At the rev-vdW-DF2 level, the reaction Si2H6* → SiH3SiH2* + H* on Mo(321) precovered with 5.4 Si per nm² (1.11 nm² cell) (remark: not checked against measurements; an adsorbate has partly split; it may split as it lands; a bond is so stretched that an adsorbate may be little more than its pieces) shows a reaction energy with each species adsorbed separately of -0.71 eV. At the HSE level, the (O_As–Si_Al) defect complex in AlAs (lowest-energy configuration for each charge state) (remark: not checked against measurements) shows a hydrostatic strain-induced shift in formation energy for charge state q = 0 at ΔV/V = -1.5% of -198 meV, a hydrostatic strain-induced shift in formation energy for charge state q = 0 at ΔV/V = +1.5% of 187 meV, a change in defect formation energy at +2% biaxial strain in the (001) plane, most favorable orientation, charge state 0 of 234 meV, a formation enthalpy change of the defect in charge state 0 with uniaxial loading along [110] to -1% strain, preferred orientation of -132 meV and a formation enthalpy change of the defect in charge state 0 with uniaxial loading along [110] to +1% strain, preferred orientation of -5 meV. At the PBEsol (partly with r2SCAN force constants) + T-matrix and Boltzmann transport level, Er_Si in 4H-SiC (1×10²⁰ defects per cm³ on Si k sites of the 4H polytype, +1 charge state, 2 unpaired electrons each, excluding scattering by free carriers, orientationally averaged) (remark: the same calculation in r2SCAN missed its lab check on dopants that give free carriers; leaves out scattering by the defect's spin or reorientation; rough, as its electronic state depends on the k-points; sensitive to a small gap between the defect's levels) shows a κL (300 K, defect mass perturbation only) of 140 W/(m K). At the r2SCAN ΔSCF on r2SCAN+rVV10 geometries level, a Hf atom (bonded to 4 N, and to 2 N of the surface) of intact adsorbed Hf(NMe2)4 on β-Si3N4 (10-10) facet functionalized with NH2 at 4.5/nm² and NH at 4.5/nm² (adsorbed at an areal density of 0.76/nm²) (remark: not checked against measurements; less sure for a transition metal in a compound) shows a Hf 4f7/2 chemical shift ΔEB relative to Hf with 4 N nearest neighbours in Hf(NMe2)4 vapour of -1.53 eV, an initial-state component of the Hf 4f7/2 CLS relative to Hf bonded to 4 N in gaseous TDMAH of -0.65 eV and a final-state (screening) contribution to the Hf 4f7/2 core-level shift relative to Hf bonded to 4 N in gaseous Hf(NMe2)4 of -0.88 eV. According to PBEsol with a finer k-mesh on r2SCAN+rVV10 geometries, a shorted capacitor of polar (Pca21) Hf0.5Zr0.5O2 (001) between Ti-ended TiN(111) electrodes (8 cation planes thick, ordered alloy, rock-salt TiN strained to fit the film, abrupt single-domain model, polarization counted from cubic fluorite, with W in place of the metal of the electrode's first plane at its top interface, polarized toward the top interface) (remark: the same calculation in HSE06 missed its lab check) has an n-type Schottky barrier with polarisation pointing away from the interface of 0.78 eV, an electron barrier height for polarization directed toward the interface of 1.37 eV, a Schottky barrier for holes ΦBp (P away from the contact) of 3.26 eV and a Schottky barrier for holes ΦBp (P toward the contact) of 2.67 eV. According to r²SCAN, an In atom (with a share of the trapped electrons; neighbours O at 2.14, 2.19 and 2.22 Å; nearest metal In at 2.86 Å; 1.79 Å from the defect) at an O vacancy (charge 0; the missing O was bonded to 3 In and 1 Zn; nearest metals In at 1.8 Å, In at 2.0 Å, Zn at 2.5 Å, In at 2.7 Å and In at 3.5 Å) in amorphous indium-zinc oxide (1:3 In:Zn) (remark: a learned potential made the glass; it may ionize in a larger cell) has a Δns in the atomic sphere relative to the same atom without the defect of 0.16. At the r²SCAN level, Ca-Ti co-doped wurtzite AlN with 16.7% Ca and 16.7% Ti on the cation sites ((0001) film, equibiaxial strain -1%, one SQS realization (Al32Ca8Ti8N48), lowest unconstrained path found for polarization switching in 48 f.u.) (remark: not checked against measurements) shows a polarisation switching barrier of 54.4 meV per formula unit. According to r2SCAN on HSE06 geometries, Os on Al's site in α-Al2O3 (space group R-3c) (charge -2, spin 1/2, about C1 symmetry) (remark: this charge is never the stable one) has a spin population summed over all Al atoms of 0.04 electrons, a spin population summed over all O atoms of 0.29 electrons and a spin population summed over all Os atoms of 0.67 electrons. At the GGA-PBEsol level, anatase TiO2 co-doped with 1 Bi on Ti and 1 F on O sites per 16 formula units (lowest-energy configuration found, zero stress, space group Pm, axes of the ideal anatase cell with a ≤ b) (remark: not checked against measurements; functionals give different space groups) shows a lattice parameter a of 3.785 Å, a unit cell parameter b of 3.786 Å, a c-axis length of 9.927 Å, a V_cell/Z of 35.56 Å^3 and a greatest deviation of any interaxial angle from 90° of 0.2 °. According to HSE, vacancy-compensated Mg-doped Pca2₁ Hf0.75Zr0.25O2, Mg on 3.12% of cation sites and vacancies on 1.56% of O sites (0 GPa, Hf23Zr8MgO63 quasirandom supercell, single configuration, single domain, 1-axis on the long axis, 3-axis on the polarization vector as defined from cubic fluorite) (remark: not checked against measurements) has an elastic stiffness constant C44 of 90 GPa, an elastic stiffness constant C55 of 80 GPa and an elastic stiffness constant C66 of 121 GPa. According to harmonic transition-state theory on r2SCAN+rVV10//rev-vdW-DF2, the step in which adsorbed Al(CH3)2 and adsorbed Ti(CH3)Cl3 react to give adsorbed Al(CH3)2Cl and adsorbed Ti(CH3)Cl2 on Al-terminated Al3Ti(110) (remark: the same calculation in rev-vdW-DF2 missed its lab check on barriers; an adsorbate has partly split; may include the slab's own magnetism; further bonds break past the saddle) has a log10(k_rev/s⁻¹) at 300 °C, per site at unit coverages of 11.9. According to RPBE//rev-vdW-DF2, H2* → 2 H* on Al/Ni-terminated NiAl(110) with 14.9 H atoms per nm² preadsorbed (cell cross-section 0.94 nm^2) (remark: DFT didn't follow the whole path; it binds differently on the clean surface) has a ΔEa,app (covered − clean), with gas-phase reference states of 0.07 eV. At the r2SCAN+rVV10 level, DB_Si (Ge2O back-bond configuration) near the Si0.75Ge0.25(001)/SiO2/HfO2 interface (Si0.75Ge0.25 at the in-plane lattice constant of Si) (0.4 Å into the Si0.75Ge0.25 from interface 4, the lower (001) face of Si0.75Ge0.25 against SiO2, total charge 0, reaction: Si• + HF → Si-F + H) (remark: one path at one site in one model; the released atom ends up bonded, not free; an end point may not be fully relaxed; not checked against measurements) shows a relative energy of the final state (zero: separated neutral dangling bond and HF gas molecule) of -2.14 eV. At the r2SCAN molecular dynamics level, the recoil ejection of Hf from the surface of initially clean monoclinic HfO2(-111) with 0.8 S per nm² substituted for O (kick along the outward normal to the Hf atom, which has 5 Hf-O and 1 Hf-S bonds to the surface and lies 1.13 Å below the highest atom, 1.31 nm² cell at 0 K, one trajectory after a recoil of 17.93 eV, the departing fragment being the kicked atoms with any ligands that hung on them, less any that have broken away) shows a sphere-integrated spin magnetization of the escaping fragment at 13.46 fs of 0.00 Bohr magnetons, a sphere-integrated spin magnetization of the escaping fragment at 24.7 fs of 0.00 Bohr magnetons, a sphere-integrated spin magnetization of the escaping fragment at 39.48 fs of 0.00 Bohr magnetons, a sphere-integrated spin magnetization of the escaping fragment at 53.08 fs of 0.00 Bohr magnetons, a sphere-integrated spin magnetization of the escaping fragment at 70.91 fs of 0.00 Bohr magnetons and a sphere-integrated spin magnetization of the escaping fragment at 94.83 fs of 0.00 Bohr magnetons. At the r2SCAN+rVV10 on r2SCAN geometries level, amorphous Si3N4 with one added Ta atom (defect charge +3, EF at mid-gap, mean over cells (lowest-energy site in each)) (remark: not checked against measurements; a learned potential made the glass; the guest binds to a flaw of the glass in some cells) shows a formation energy in the Ta-rich limit (bulk Ta reference) of 3.04 eV and a solution energy with a gas-phase Ta atom as reference of -5.26 eV. At the HSE level, an O vacancy near the interface of Al2O3 on In-terminated InAs(001) (3.2 Å into the amorphous Al2O3 from interface 2, the lower cation-terminated (001) face of InAs against Al2O3, at a site bonded to 3 Al) (remark: one site in one model; one charge is only metastable; includes a wider rearrangement of the stack; a nearby site is lower; a lower state of another sort isn't counted; a lower structure may be missing; this method missed its lab check; includes rebonding) shows an offset ΔQ of the potential energy minima in the configuration coordinate diagram, +2/0 of 23.1 amu^½ Å. At the r2SCAN+rVV10 level, N/Ir(100) (single adatom) (remark: not checked against measurements) shows an adsorption energy relative to the free atom (negative = bound) of -5.081 eV. According to r2SCAN+rVV10//rev-vdW-DF2, the reaction Ru(Me-amd)2(CO)2* → Ru(CH3NC(CH3)NCH2)(Me-amd)(CO)2* + H* on Ru(10-15) precovered with 5.9 Al per nm² (1.69 nm² cell, Me-amd: N,N'-dimethylacetamidinate) (remark: the same calculation in rev-vdW-DF2 missed its lab check on clean surfaces' barriers) has an activation barrier relative to the adsorbed reactant of 0.87 eV and a transition-state energy relative to the gas-phase reactant of -3.85 eV. At the HSE06 on r2SCAN geometries level, an In atom (bonded to 5 O; to 6 O without the defect; 2.94 Å from the defect) at interstitial H (charge -1; as H on metal; nearest metals In at 1.8 Å, Ga at 2.4 Å, Ga at 2.9 Å, In at 2.9 Å and Zn at 3.0 Å) in amorphous 3:2:1 indium-gallium-zinc oxide (remark: such values missed their lab check, which had only other elements; a learned potential made the glass; usually not the lowest form at this charge) shows an indium-115 quadrupolar coupling C_Q of 250 MHz. At the rev-vdW-DF2 level, an ordered monolayer of the carboxylic acid C11H5F17O2 (R-COOH → RCOO* + ½ H2, R = 1H,1H,2H,2H-perfluorodecyl) on bare Pt(111) (2.5 molecules per nm², 1 per cell) (remark: this kind of calculation missed its lab check; such changes were mostly too negative) shows a work function difference (coated minus uncoated) of 0.00 eV. According to LAK ΔSCF on r2SCAN geometries, an O atom (bonded to 2 Hf at 2.10 to 2.11 Å and 2 Mo at 2.12 to 2.18 Å; 2.6 Å from the defect's centre; 1.7 Å into the monoclinic HfO2(010) from the electrode's outer plane) at interstitial O (1.5 Å outside the electrode's outer plane) in a stack of monoclinic HfO2(010) film with Mo(110) top and bottom electrodes and 5.6 × 10¹⁴ cm⁻² of extra oxygen (remark: atoms' shifts narrowly missed their lab check; one small model of the interface) has an O 1s binding energy shift with respect to the same atom without the defect of -0.13 eV. At the r²SCAN level, an O atom (bonded to 1 In and 2 Zn; to 2 In and 2 Zn without the defect; 3.38 Å from the defect) at interstitial H (charge -1; as a hydroxyl; nearest metals Zn at 2.3 Å, In at 2.4 Å, Zn at 2.5 Å, Zn at 2.6 Å and In at 3.1 Å) in amorphous indium-zinc oxide (1:2 In:Zn) (remark: not checked against measurements; a learned potential made the glass; it may ionize in a larger cell; metals trap two of the electrons, and in HSE06 such forms are almost never as stable as charge +1; includes a lasting rearrangement of the glass; without the cell's charged background, about 0.2 eV higher per unit of positive charge; with the core hole its sign may differ) shows an initial-state contribution to the O 1s binding energy shift from the average over O atoms in the defect-free film of -0.07 eV and a change in the atom's initial-state O 1s binding energy on introducing the defect of -0.35 eV. According to LAK ΔSCF on r2SCAN geometries, an O atom (neighbours Ga at 1.84 Å (which has 4 O), Ga at 1.87 Å (4 O), Ga at 1.95 Å (5 O)) in amorphous gallium-zinc oxide (2:1 Ga:Zn) (pristine, quenched model 4) (remark: not checked against measurements; a learned potential made the glass) has an O 1s binding energy relative to the average for oxygen in the defect-free film of 0.23 eV. At the r²SCAN level, the (Al_Zn–Cu_Zn) defect complex in ZnO (charge +1, Cs symmetry, local vibrational mode: the 2nd highest of 7) (remark: its lab check passed, but had no case like this) shows a mode frequency (harmonic) of 690 cm^-1.